Relaxed structures from a DFT study of Al on Si's site near the interface of SiO2 on the polar faces of 4H-SiC

They can include metastable forms and reference structures, such as a clean host or a free molecule. Learned potentials proposed many of the starting structures, and made any amorphous part.

A periodic cell (AlC91H8O63Si119, charge -1), relaxed in HSE06:
282
Lattice="11.0972 0 0 -0.4268 11.089 0 -0.8096 0.6209 25.9901" pbc="T T T"
C 4.057 4.635 0.51
C 3.165 7.625 0.635
C 7.962 1.048 0.74
C 4.934 1.634 0.655
C 0.967 5.3 0.731
C 6.153 6.863 0.71
C 8.27 9.032 0.709
C 10.849 0.114 0.776
C 1.885 2.382 0.768
C 10.013 3.053 0.799
C 7.03 3.891 0.786
C 9.182 6.068 0.812
C 0.18 8.29 0.812
C 5.303 9.818 0.788
C 2.316 10.562 0.769
Si 3.626 2.897 1.244
Si 2.749 5.852 1.182
Si 5.734 5.129 1.304
Si 4.873 8.087 1.342
Si 7.032 10.327 1.283
Si 1.458 0.663 1.393
Si 6.596 2.176 1.362
Si 0.606 3.58 1.397
Si 8.735 4.321 1.402
Si -0.228 6.585 1.446
Si 7.851 7.322 1.358
Si 1.892 8.819 1.355
Si 9.979 9.5 1.387
Si 4.033 11.043 1.372
Si 9.631 1.366 1.51
C 2.75 5.843 3.127
C 6.593 2.151 3.241
C 3.62 2.898 3.164
C 5.726 5.112 3.198
C 7.874 7.32 3.236
C 4.876 8.073 3.22
C 1.904 8.806 3.236
C 7.033 10.313 3.195
C 4.034 11.036 3.245
C 1.467 0.669 3.265
C 9.601 1.389 3.338
C 0.618 3.609 3.268
C 8.734 4.357 3.268
C -0.223 6.571 3.293
C 9.998 9.521 3.262
Si 5.308 3.387 3.849
Si 2.341 4.125 3.828
Si 4.447 6.342 3.831
Si 6.59 8.572 3.843
Si 6.17 0.429 3.869
Si 3.184 1.179 3.863
Si 0.209 1.895 3.929
Si 8.297 2.633 3.898
Si 10.444 4.844 3.9
Si 7.436 5.595 3.861
Si 1.496 7.072 3.858
Si 9.581 7.804 3.894
Si 3.606 9.307 3.874
Si 0.617 10.026 3.887
Si 8.725 10.75 3.906
C 5.312 3.379 5.741
C 2.343 4.125 5.73
C 7.442 5.596 5.744
C 4.453 6.344 5.727
C 1.494 7.073 5.745
C 6.589 8.565 5.734
C 6.169 0.416 5.753
C 3.183 1.174 5.757
C 0.2 1.897 5.795
C 8.296 2.632 5.772
C 10.443 4.849 5.771
C 9.586 7.808 5.768
C 3.608 9.304 5.76
C 0.62 10.03 5.772
C 8.724 10.755 5.777
Si 1.481 0.668 6.408
Si 9.578 1.395 6.39
Si 6.584 2.136 6.383
Si 3.612 2.893 6.391
Si 0.641 3.629 6.385
Si 8.726 4.362 6.379
Si 5.728 5.11 6.364
Si 2.763 5.843 6.386
Si -0.214 6.58 6.376
Si 7.865 7.329 6.366
Si 4.885 8.067 6.387
Si 1.907 8.799 6.393
Si 10.01 9.532 6.404
Si 7.015 10.277 6.4
Si 4.035 11.027 6.395
C 8.731 4.359 8.249
C 5.726 5.108 8.233
C -0.208 6.584 8.244
C 7.867 7.334 8.228
C 1.479 0.672 8.29
C 9.577 1.393 8.255
C 6.581 2.124 8.258
C 3.613 2.888 8.282
C 0.645 3.629 8.255
C 2.759 5.839 8.269
C 4.888 8.065 8.272
C 1.904 8.801 8.269
C 10.01 9.537 8.28
C 7.017 10.282 8.278
C 4.032 11.025 8.277
Si 6.99 3.857 8.839
Si 9.165 6.119 8.829
Si 7.875 0.916 8.921
Si 4.88 1.653 8.944
Si 1.911 2.403 8.926
Si 10.041 3.107 8.85
Si 4.036 4.613 8.918
Si 1.057 5.347 8.914
Si 6.172 6.825 8.902
Si 3.18 7.565 8.929
Si 0.199 8.305 8.905
Si 8.293 9.046 8.906
Si 5.31 9.795 8.937
Si 2.334 10.522 8.917
Si -0.664 11.267 8.909
C 10.055 3.094 10.706
C 6.988 3.833 10.684
C 9.18 6.119 10.671
C 7.893 0.927 10.825
C 1.908 2.411 10.826
C 4.04 4.617 10.819
C 1.049 5.33 10.817
C 6.226 6.773 10.754
C 3.112 7.548 10.787
C 0.179 8.303 10.789
C 8.289 9.046 10.794
C 5.327 9.87 10.796
C 2.328 10.525 10.8
C -0.667 11.276 10.795
C 4.873 1.668 10.866
Si 8.733 4.356 11.086
Si 1.476 0.674 11.403
Si 9.591 1.429 11.449
Si 6.608 2.159 11.443
Si 5.784 5.097 11.381
Si 2.761 5.857 11.441
Si -0.25 6.56 11.39
Si 7.88 7.289 11.381
Si 1.895 8.79 11.409
Si 10.002 9.543 11.389
Si 7.009 10.285 11.434
Si 3.602 2.915 11.493
Si 0.603 3.621 11.452
Al 4.902 8.063 11.48
Si 4.032 11.003 11.47
C 8.741 4.34 12.809
C 1.477 0.678 13.261
C 5.819 5.084 13.272
C -0.281 6.532 13.291
C 7.902 7.271 13.287
C 1.882 8.796 13.291
C 10.015 9.56 13.257
C 7.021 10.28 13.333
C 9.586 1.455 13.424
C 6.623 2.176 13.375
C 0.566 3.626 13.406
C 2.787 5.861 13.352
C 4.019 10.982 13.402
C 3.582 2.925 13.455
C 4.923 8.061 13.529
Si 10.195 4.794 13.835
Si 7.638 5.44 13.785
Si 9.598 7.814 13.836
Si 8.357 2.882 13.863
Si 5.351 3.414 13.949
Si 4.558 6.31 13.938
Si 1.427 7.072 13.886
Si 0.62 10.042 13.873
Si 8.729 10.776 13.921
Si 6.169 0.428 13.957
Si 3.165 1.148 13.951
Si 0.226 1.874 13.986
Si 2.251 4.202 14.029
Si 6.654 8.524 13.984
Si 3.562 9.21 14.054
C 8.723 4.404 15.124
H 1.268 7.133 15.335
O 9.571 7.951 15.47
O 0.66 10.215 15.52
O 6.062 0.454 15.58
O 2.95 1.033 15.586
O 5.51 3.592 15.59
O 4.762 6.109 15.572
O 7.029 8.569 15.614
O 8.759 10.524 15.557
O 0.425 1.657 15.652
O 1.998 4.478 15.654
O 3.264 8.979 15.683
Si 8.524 9.012 16.119
Si 1.529 0.54 16.204
H 8.709 4.443 16.209
Si 5.173 4.867 16.52
Si 6.208 0.766 17.137
H 10.39 1.749 17.063
Si 2.403 5.122 17.087
O 2.447 6.736 17.104
Si 3.053 8.245 17.116
O 7.441 1.787 17.331
O 3.87 4.531 17.421
O 4.881 1.487 17.743
O 6.26 5.235 17.656
O 8.789 8.957 17.692
O 4.516 8.201 17.794
O 1.228 11.478 17.809
O 10.016 1.559 17.934
O 6.047 10.429 17.871
O 2.051 9.063 18.097
O 1.5 4.581 18.322
Si 8.607 2.163 18.378
O 8.714 3.784 18.52
Si 5.567 9.079 18.626
O 8.941 6.487 18.713
Si 8.391 8.001 18.922
Si 1.469 10.314 18.934
O 6.781 8.088 19.015
Si 4.538 2.22 19.147
Si 5.862 5.033 19.248
O 2.975 2.594 19.294
O 5.456 3.489 19.458
Si 8.682 5.082 19.486
Si 1.874 3.71 19.645
H 4.823 5.949 19.708
O 0.059 10.04 19.668
O 8.184 1.463 19.777
O 4.866 9.549 19.993
O 7.207 5.234 20.13
O 0.515 3.016 20.189
O 2.508 10.653 20.156
O 4.955 1.155 20.278
O 9.037 8.602 20.263
O 9.77 4.862 20.655
Si 4.056 10.758 20.663
Si 10.082 9.694 20.818
O 2.426 4.658 20.872
Si 8.67 1.17 21.279
Si -0.525 3.607 21.291
O 9.239 10.98 21.324
O 9.535 2.467 21.739
O 1.053 6.699 21.765
O -0.247 9.012 22.072
O 7.343 0.945 22.2
Si 1.652 5.246 22.173
O 4.515 10.681 22.217
O 0.408 4.222 22.487
Si 0.193 7.635 22.765
Si 5.62 11.531 23.06
O 9.973 6.79 23.223
O 2.534 5.494 23.508
O 5.22 1.57 23.838
O 1.146 7.922 24.047
O 8.834 4.461 24.124
O 4.117 3.701 24.239
O 9.756 2.033 24.337
O 5.07 5.998 24.32
O 3.93 8.188 24.284
O 6.67 8.252 24.3
O 2.375 10.118 24.348
O 6.166 10.656 24.29
O 2.627 1.583 24.38
O 8.709 10.381 24.356
O -0.002 11.254 24.35
Si 9.591 5.877 24.492
Si 3.677 5.175 24.616
Si 4.079 2.205 24.763
Si 5.312 7.518 24.837
Si 2.436 8.566 24.78
Si 7.31 9.679 24.848
Si 1.497 11.325 24.921
Si 9.63 11.631 24.908
Si 8.796 3.123 25.07
O -0.098 5.671 25.308
O 7.445 2.146 25.353
O 8.55 6.761 25.369
H 0.992 3.011 25.665
H 6.252 4.499 25.682
H -0.648 8.866 25.708
H 4.465 10.45 25.686

A periodic cell (AlC91H8O63Si119, net moment 1 μB), relaxed in HSE06:
282
Lattice="11.0972 0 0 -0.4268 11.089 0 -0.8096 0.6209 25.9901" pbc="T T T"
C 4.059 4.633 0.508
C 3.167 7.624 0.633
C 7.964 1.046 0.737
C 4.934 1.633 0.654
C 0.969 5.299 0.727
C 6.155 6.862 0.707
C 8.273 9.03 0.707
C 10.851 0.113 0.774
C 1.887 2.38 0.767
C 10.014 3.051 0.798
C 7.032 3.89 0.784
C 9.184 6.067 0.81
C 0.182 8.289 0.81
C 5.305 9.816 0.786
C 2.318 10.56 0.767
Si 3.627 2.897 1.238
Si 2.751 5.851 1.175
Si 5.735 5.128 1.297
Si 4.875 8.085 1.335
Si 1.895 8.818 1.349
Si 7.034 10.326 1.276
Si 1.459 0.661 1.387
Si 6.597 2.175 1.356
Si 0.607 3.578 1.391
Si 8.737 4.319 1.396
Si -0.226 6.583 1.44
Si 7.853 7.321 1.352
Si 9.981 9.499 1.381
Si 4.034 11.042 1.366
Si 9.633 1.364 1.504
C 2.751 5.841 3.125
C 6.595 2.15 3.239
C 3.621 2.897 3.162
C 5.727 5.11 3.196
C 7.876 7.318 3.234
C 4.878 8.071 3.217
C 1.906 8.804 3.235
C 7.035 10.312 3.193
C 4.035 11.035 3.244
C 1.469 0.667 3.264
C 9.602 1.387 3.337
C 0.619 3.607 3.267
C 8.736 4.356 3.266
C -0.221 6.57 3.291
C 10 9.52 3.26
Si 5.309 3.385 3.841
Si 2.342 4.124 3.82
Si 4.448 6.341 3.822
Si 1.498 7.07 3.85
Si 6.591 8.571 3.833
Si 6.172 0.428 3.861
Si 3.185 1.178 3.856
Si 0.211 1.894 3.922
Si 8.298 2.632 3.891
Si 10.446 4.843 3.892
Si 7.437 5.594 3.852
Si 9.583 7.803 3.886
Si 3.608 9.306 3.865
Si 0.619 10.025 3.879
Si 8.727 10.749 3.898
C 5.313 3.377 5.739
C 2.345 4.122 5.728
C 7.442 5.595 5.742
C 4.454 6.343 5.724
C 1.496 7.071 5.743
C 6.59 8.565 5.731
C 6.171 0.415 5.751
C 3.185 1.171 5.755
C 0.202 1.895 5.794
C 8.297 2.631 5.77
C 10.444 4.848 5.769
C 9.588 7.807 5.766
C 3.609 9.302 5.757
C 0.623 10.029 5.771
C 8.726 10.753 5.776
Si 1.484 0.667 6.4
Si 9.58 1.394 6.382
Si 6.586 2.135 6.374
Si 3.614 2.89 6.382
Si 0.642 3.627 6.377
Si 8.728 4.361 6.369
Si 5.728 5.108 6.351
Si 2.764 5.84 6.376
Si -0.213 6.578 6.366
Si 7.867 7.329 6.353
Si 4.886 8.066 6.372
Si 1.909 8.797 6.384
Si 10.013 9.531 6.395
Si 7.018 10.277 6.39
Si 4.038 11.025 6.386
C 8.731 4.359 8.246
C 5.724 5.106 8.228
C -0.208 6.583 8.242
C 7.868 7.337 8.223
C 1.482 0.669 8.289
C 9.58 1.392 8.253
C 6.582 2.124 8.256
C 3.614 2.884 8.28
C 0.646 3.627 8.254
C 2.759 5.836 8.267
C 4.887 8.065 8.269
C 1.908 8.799 8.269
C 10.014 9.537 8.278
C 7.021 10.283 8.275
C 4.034 11.023 8.277
Si 10.042 3.106 8.846
Si 6.992 3.857 8.83
Si 9.166 6.117 8.818
Si 7.88 0.918 8.915
Si 4.884 1.649 8.939
Si 1.912 2.4 8.922
Si 4.034 4.607 8.911
Si 1.055 5.343 8.908
Si 6.177 6.82 8.881
Si 3.182 7.557 8.92
Si 0.203 8.301 8.899
Si 8.299 9.048 8.898
Si 5.319 9.794 8.928
Si 2.337 10.52 8.914
Si -0.66 11.267 8.905
C 10.052 3.097 10.706
C 6.982 3.84 10.679
C 9.171 6.125 10.665
C 6.234 6.765 10.74
C 7.893 0.938 10.823
C 1.905 2.411 10.825
C 4.033 4.611 10.816
C 1.04 5.33 10.814
C 3.117 7.539 10.784
C 0.184 8.303 10.787
C 8.294 9.054 10.79
C 5.336 9.868 10.792
C 2.33 10.524 10.8
C -0.667 11.281 10.794
C 4.874 1.663 10.865
Si 8.726 4.363 11.089
Si 1.473 0.678 11.408
Si 5.762 5.096 11.396
Si -0.255 6.569 11.398
Si 7.879 7.311 11.396
Si 1.895 8.798 11.42
Si 10.007 9.554 11.395
Si 7.011 10.3 11.443
Si 9.589 1.436 11.457
Si 6.6 2.164 11.453
Si 3.592 2.91 11.504
Si 0.597 3.623 11.459
Si 2.748 5.854 11.451
Al 4.884 8.081 11.505
Si 4.024 11.003 11.483
C 8.738 4.343 12.811
C 1.476 0.68 13.262
C 5.814 5.087 13.275
C -0.285 6.535 13.293
C 7.899 7.276 13.29
C 1.881 8.797 13.295
C 10.015 9.563 13.258
C 7.021 10.285 13.335
C 9.585 1.458 13.427
C 6.62 2.181 13.378
C 0.563 3.628 13.408
C 2.784 5.862 13.355
C 4.018 10.982 13.406
C 3.579 2.926 13.459
C 4.923 8.062 13.529
Si 10.192 4.796 13.84
Si 7.636 5.442 13.791
Si 9.597 7.819 13.845
Si 8.355 2.886 13.87
Si 1.422 7.073 13.894
Si 0.618 10.047 13.882
Si 8.729 10.78 13.93
Si 6.167 0.433 13.969
Si 3.161 1.149 13.962
Si 0.226 1.876 13.995
Si 5.347 3.416 13.961
Si 2.245 4.203 14.041
Si 4.553 6.311 13.951
Si 6.654 8.532 13.995
Si 3.557 9.212 14.07
C 8.719 4.41 15.127
H 1.262 7.135 15.342
O 9.567 7.955 15.474
O 0.659 10.219 15.524
O 6.059 0.457 15.585
O 2.948 1.031 15.59
O 5.512 3.601 15.593
O 4.766 6.113 15.575
O 7.028 8.573 15.616
O 8.758 10.525 15.56
O 0.428 1.66 15.653
O 1.988 4.484 15.657
O 3.262 8.972 15.687
Si 8.522 9.015 16.134
Si 1.527 0.542 16.218
H 8.703 4.448 16.212
Si 5.171 4.873 16.533
Si 6.211 0.764 17.149
H 10.391 1.769 17.082
Si 2.394 5.123 17.099
O 2.441 6.737 17.102
Si 3.05 8.244 17.131
O 7.447 1.784 17.329
O 3.863 4.531 17.417
O 4.883 1.486 17.748
O 6.257 5.242 17.664
O 8.788 8.957 17.701
O 4.517 8.199 17.796
O 1.226 11.48 17.817
O 10.015 1.557 17.945
O 6.049 10.421 17.867
O 2.047 9.068 18.098
O 1.493 4.577 18.326
Si 8.605 2.165 18.387
O 8.71 3.786 18.515
Si 5.567 9.077 18.634
O 8.941 6.487 18.714
Si 8.39 7.998 18.934
Si 1.465 10.315 18.947
O 6.78 8.085 19.018
Si 4.538 2.219 19.154
O 2.974 2.595 19.291
Si 5.865 5.033 19.261
O 5.457 3.488 19.456
Si 8.686 5.08 19.488
Si 1.872 3.706 19.653
H 4.823 5.947 19.72
O 0.053 10.039 19.669
O 8.176 1.464 19.781
O 4.861 9.551 19.994
O 7.212 5.233 20.136
O 0.516 3.008 20.195
O 2.505 10.652 20.164
O 4.953 1.154 20.284
O 9.035 8.601 20.272
O 9.777 4.859 20.651
Si 4.053 10.758 20.671
Si 10.079 9.695 20.825
O 2.425 4.658 20.872
Si 8.667 1.171 21.283
Si -0.523 3.604 21.296
O 9.237 10.982 21.326
O 9.531 2.468 21.741
O 1.054 6.7 21.764
O -0.245 9.015 22.076
O 7.341 0.943 22.204
Si 1.651 5.247 22.174
O 4.515 10.677 22.222
O 0.409 4.223 22.489
Si 0.195 7.636 22.764
Si 5.62 11.528 23.063
O 9.974 6.791 23.221
O 2.535 5.496 23.507
O 5.221 1.567 23.841
O 1.146 7.921 24.048
O 8.833 4.461 24.124
O 4.119 3.7 24.238
O 9.758 2.032 24.336
O 5.074 5.995 24.321
O 3.933 8.186 24.282
O 6.674 8.249 24.298
O 2.38 10.118 24.347
O 6.167 10.654 24.295
O -0.001 11.25 24.349
O 2.625 1.584 24.38
O 8.711 10.378 24.355
Si 9.592 5.876 24.488
Si 3.679 5.175 24.611
Si 4.079 2.204 24.759
Si 5.316 7.516 24.831
Si 2.438 8.564 24.774
Si 7.313 9.676 24.844
Si 1.498 11.324 24.916
Si 9.632 11.629 24.903
Si 8.797 3.122 25.065
O -0.098 5.667 25.307
O 7.447 2.145 25.352
O 8.554 6.762 25.369
H 0.994 3.01 25.663
H 6.253 4.498 25.68
H -0.646 8.864 25.706
H 4.466 10.449 25.684

A periodic cell (AlC91H8O63Si119, charge +1), relaxed in HSE06:
282
Lattice="11.0972 0 0 -0.4268 11.089 0 -0.8096 0.6209 25.9901" pbc="T T T"
C 4.059 4.633 0.505
C 3.168 7.624 0.629
C 7.964 1.046 0.732
C 4.933 1.633 0.651
C 0.968 5.298 0.722
C 6.155 6.862 0.704
C 8.273 9.03 0.705
C 10.851 0.113 0.771
C 1.886 2.381 0.764
C 10.013 3.05 0.795
C 7.031 3.889 0.781
C 9.184 6.066 0.805
C 0.183 8.289 0.807
C 5.305 9.817 0.783
C 2.318 10.56 0.763
Si 3.627 2.898 1.231
Si 2.751 5.852 1.167
Si 6.595 2.175 1.349
Si 5.734 5.129 1.289
Si 7.852 7.322 1.346
Si 4.875 8.085 1.328
Si 1.896 8.819 1.342
Si 7.034 10.327 1.268
Si 1.459 0.661 1.38
Si 0.605 3.578 1.385
Si 8.736 4.318 1.389
Si -0.226 6.585 1.435
Si 9.98 9.499 1.375
Si 4.033 11.043 1.359
Si 9.633 1.364 1.499
C 2.751 5.841 3.122
C 6.595 2.15 3.236
C 3.621 2.897 3.16
C 5.728 5.11 3.193
C 7.877 7.318 3.231
C 4.878 8.071 3.214
C 1.906 8.804 3.232
C 7.035 10.312 3.189
C 4.036 11.035 3.241
C 1.469 0.667 3.261
C 9.603 1.387 3.335
C 0.62 3.607 3.264
C 8.736 4.356 3.263
C -0.22 6.569 3.289
C 10.001 9.52 3.258
Si 3.185 1.178 3.85
Si 5.309 3.386 3.835
Si 2.342 4.124 3.814
Si 7.437 5.594 3.846
Si 4.448 6.341 3.815
Si 1.498 7.071 3.844
Si 6.591 8.572 3.826
Si 6.171 0.428 3.855
Si 0.211 1.894 3.917
Si 8.298 2.632 3.885
Si 10.445 4.843 3.886
Si 9.582 7.804 3.88
Si 3.608 9.306 3.858
Si 0.619 10.025 3.873
Si 8.726 10.75 3.892
C 6.172 0.414 5.748
C 5.314 3.376 5.736
C 2.345 4.121 5.727
C 7.443 5.594 5.739
C 4.455 6.342 5.721
C 1.497 7.071 5.741
C 6.591 8.565 5.728
C 3.186 1.171 5.753
C 0.203 1.895 5.792
C 8.298 2.63 5.768
C 10.445 4.847 5.767
C 9.589 7.806 5.763
C 3.61 9.302 5.754
C 0.624 10.028 5.769
C 8.728 10.753 5.774
Si 5.73 5.107 6.345
Si 7.868 7.327 6.347
Si 1.486 0.665 6.396
Si 9.582 1.393 6.378
Si 6.587 2.134 6.369
Si 3.615 2.888 6.378
Si 0.643 3.625 6.372
Si 8.729 4.36 6.363
Si 2.765 5.838 6.371
Si -0.212 6.576 6.361
Si 4.888 8.064 6.366
Si 1.911 8.796 6.379
Si 10.015 9.53 6.39
Si 7.02 10.276 6.385
Si 4.04 11.023 6.381
C 8.731 4.359 8.245
C 5.723 5.107 8.226
C -0.206 6.583 8.24
C 7.868 7.338 8.22
C 1.483 0.669 8.288
C 9.58 1.392 8.253
C 6.581 2.123 8.255
C 3.614 2.883 8.279
C 0.647 3.626 8.254
C 2.759 5.836 8.265
C 4.887 8.066 8.266
C 1.908 8.8 8.267
C 10.015 9.538 8.277
C 7.021 10.283 8.273
C 4.034 11.023 8.275
Si 10.044 3.105 8.847
Si 6.994 3.854 8.829
Si 9.168 6.116 8.817
Si 7.883 0.916 8.916
Si 4.886 1.647 8.941
Si 1.914 2.397 8.923
Si 4.036 4.604 8.912
Si 1.057 5.34 8.909
Si 6.18 6.818 8.883
Si 3.184 7.553 8.921
Si 0.206 8.299 8.899
Si 8.303 9.046 8.897
Si 5.323 9.792 8.929
Si 2.34 10.517 8.914
Si -0.657 11.266 8.905
C 10.053 3.096 10.709
C 6.981 3.84 10.677
C 9.171 6.126 10.663
C 6.231 6.769 10.74
C 7.894 0.939 10.823
C 1.905 2.413 10.826
C 4.033 4.611 10.815
C 1.04 5.33 10.815
C 3.116 7.54 10.783
C 0.184 8.303 10.786
C 8.294 9.054 10.789
C 5.335 9.87 10.791
C 2.329 10.525 10.8
C -0.668 11.283 10.794
C 4.873 1.663 10.866
Si 8.719 4.37 11.092
Si 1.469 0.682 11.414
Si 5.759 5.104 11.4
Si -0.259 6.572 11.404
Si 7.872 7.314 11.4
Si 1.891 8.803 11.427
Si 10.004 9.558 11.402
Si 9.585 1.439 11.467
Si 6.596 2.168 11.461
Si 3.588 2.914 11.513
Si 0.594 3.626 11.469
Si 2.744 5.859 11.459
Al 4.882 8.084 11.509
Si 7.006 10.304 11.45
Si 4.019 11.006 11.491
C 8.742 4.338 12.813
C 1.477 0.68 13.264
C 5.817 5.085 13.275
C -0.285 6.534 13.295
C 7.901 7.273 13.29
C 1.881 8.797 13.297
C 10.016 9.562 13.26
C 7.021 10.285 13.336
C 9.586 1.457 13.431
C 6.621 2.181 13.38
C 0.564 3.628 13.41
C 2.784 5.862 13.357
C 4.019 10.981 13.408
C 3.58 2.926 13.462
C 4.924 8.063 13.528
Si 10.191 4.797 13.848
Si 7.635 5.442 13.798
Si 8.354 2.886 13.879
Si 1.42 7.075 13.903
Si 9.596 7.82 13.853
Si 0.617 10.049 13.89
Si 8.729 10.78 13.94
Si 6.166 0.434 13.98
Si 3.16 1.15 13.971
Si 0.227 1.876 14.005
Si 5.347 3.418 13.971
Si 4.554 6.312 13.959
Si 6.653 8.533 14.003
Si 2.243 4.206 14.052
Si 3.556 9.212 14.081
C 8.717 4.412 15.13
H 1.257 7.137 15.35
O 9.566 7.955 15.478
O 0.657 10.223 15.527
O 6.057 0.457 15.589
O 2.947 1.03 15.595
O 5.516 3.606 15.596
O 4.772 6.114 15.577
O 7.03 8.571 15.617
O 8.758 10.522 15.564
O 0.432 1.663 15.656
O 1.98 4.489 15.66
O 3.258 8.969 15.689
Si 8.521 9.014 16.146
Si 1.527 0.543 16.231
H 8.699 4.451 16.215
Si 5.171 4.875 16.544
H 10.402 1.792 17.103
Si 2.389 5.124 17.108
O 2.439 6.738 17.098
Si 3.05 8.244 17.141
Si 6.214 0.762 17.159
O 7.453 1.779 17.324
O 3.858 4.529 17.413
O 6.255 5.246 17.671
O 8.787 8.955 17.708
O 4.886 1.484 17.752
O 4.519 8.197 17.794
O 1.227 11.481 17.825
O 6.053 10.415 17.865
O 10.016 1.555 17.954
O 2.047 9.072 18.1
O 1.488 4.575 18.33
Si 8.605 2.165 18.391
O 8.709 3.787 18.508
Si 5.567 9.074 18.639
O 8.941 6.486 18.713
Si 8.39 7.994 18.944
O 6.779 8.081 19.021
Si 1.462 10.313 18.958
Si 4.539 2.218 19.16
O 2.975 2.595 19.287
Si 5.868 5.033 19.273
O 5.46 3.486 19.454
Si 8.69 5.078 19.489
Si 1.872 3.702 19.658
H 4.824 5.945 19.73
O 0.047 10.036 19.668
O 8.169 1.466 19.782
O 4.856 9.55 19.993
O 7.217 5.23 20.142
O 0.519 3.001 20.199
O 2.501 10.65 20.173
O 4.95 1.152 20.289
O 9.033 8.597 20.28
O 9.784 4.856 20.646
Si 4.05 10.756 20.676
Si 10.076 9.696 20.829
O 2.426 4.656 20.873
Si 8.665 1.171 21.284
Si -0.522 3.601 21.297
O 9.234 10.983 21.326
O 9.528 2.469 21.742
O 1.055 6.702 21.762
O -0.244 9.02 22.079
O 7.34 0.942 22.207
Si 1.65 5.248 22.172
O 4.515 10.672 22.226
O 0.408 4.223 22.491
Si 0.195 7.638 22.76
Si 5.62 11.526 23.063
O 9.973 6.793 23.218
O 2.533 5.499 23.507
O 5.221 1.564 23.843
O 1.144 7.921 24.049
O 8.829 4.463 24.123
O 4.12 3.701 24.236
O 9.759 2.033 24.334
O 5.077 5.994 24.32
O 3.934 8.185 24.28
O 6.678 8.246 24.296
O 2.384 10.119 24.346
O 6.166 10.654 24.298
O -0.001 11.248 24.346
O 2.623 1.587 24.379
O 8.713 10.376 24.353
Si 9.592 5.877 24.481
Si 3.679 5.175 24.603
Si 4.078 2.204 24.753
Si 5.317 7.516 24.824
Si 2.439 8.564 24.766
Si 7.314 9.675 24.837
Si 1.499 11.324 24.909
Si 9.632 11.629 24.896
Si 8.796 3.122 25.058
O -0.1 5.665 25.306
O 7.447 2.144 25.351
O 8.558 6.765 25.368
H 0.994 3.009 25.659
H 6.252 4.497 25.676
H -0.645 8.863 25.703
H 4.466 10.448 25.68
